Crystal  Space group  Case  Method  Remark  Result
lanthanum zinc vanadium oxide La2ZnVO6  R-3  (11-20) surface, 11.1 Å film  r2SCAN  doubtful: the result may have an error that comes from the set-up or the analysis  maximum spin magnetic moment on a single atom 0.822 μB
Ti6BSb2  P-62m  -  r2SCAN  -  cell length a 7.012 angstrom; unit-cell edge length c 3.534 angstrom; mass per unit volume 5.976 g cm⁻³; average nearest-neighbor distance 2.550 angstrom; average distance between Ti and its 2 nearest neighbours 2.545 angstrom
yttrium palladium germanide Y2PdGe  Amm2  (010) surface, 3.9 Å film  HSE06  doubtful: it includes the strain energy of another functional's geometry  surface formation energy 1.29 J/m²
Cd2Zn4S3Se3  Pm  neutral zinc vacancy (site 2 of 4), 24-atom cell, from the pure elements  r²SCAN+D4  -  formation energy E_f 4.04 eV
CsAsF4(100)  C2  11.4 Å film  PBEsol  -  CBM depth below vacuum 2.17 eV
Zr4VCN4  Cm  -  r2SCAN  -  cell length a 5.556 angstrom; lattice parameter b 3.209 angstrom; unit-cell edge length c 13.06 angstrom
HfTaSe2Te2  C2/m  -  r²SCAN+D3(BJ)  -  density of states N(E) averaged over approximately E_F ± 0.4 eV 0.438 states/eV per atom
Sc-Cu-Ga compound Sc2CuGa2  C2/m  -  r2SCAN  -  ΔE_f -0.61 eV/atom
Hf2Ge  I4/mcm  Ni substituting for Ge, 1 in 8  HSEsol  -  density of states N(E) averaged over approximately E_F ± 0.4 eV 0.499 states/eV per atom
Ru-Ni-Cu compound RuNiCu  P3m1  neutral nickel-on-copper antisite, 27-atom cell  r2SCAN  -  average nearest-neighbor outward relaxation at the defect site -0.017 angstrom; displacement d_max of the most displaced host atom 0.045 angstrom
zirconium tantalum tungsten carbide Zr3Ta2WC6  P1  neutral native carbon interstitial, 36-atom cell  r2SCAN  -  density of states N(E) averaged over approximately E_F ± 0.4 eV 0.270 states/eV per atom
Co-Rh-Pt-Ni compound Co2Rh3PtNi2  Cm  -  r2SCAN  -  magnetization M 1.14 Bohr magnetons per atom
ordered Cd0.6Hg0.4Te  Imm2  -  Stillinger-Weber (force field)  -  softest optical mode frequency at q = 0 (negative if unstable) 37.83 cm^-1
Fe-Ni compound FeNi2  I41/amd  -  MACE-MPA-0 (machine-learned potential)  -  softest optical mode frequency at q = 0 (negative if unstable) 102.4 cm^-1
yttrium scandium nitride YScN2  Cmmm  phosphorus atom occupying a nitrogen lattice site (site 4 of 4), 1 in 24  r²SCAN+rVV10  -  substitutional energy 2.76 eV
zirconium titanium tin sulfide ZrTi2Sn2S10  P3m1  bromine atom occupying a sulfur lattice site (site 6 of 10), 1 in 30  r²SCAN+D3(BJ)  doubtful: the moment doesn't fit the electron count, so bands are partly filled on this k-mesh  net μ_spin per cell 0.624 μB; maximum spin magnetic moment on a single atom 0.067 μB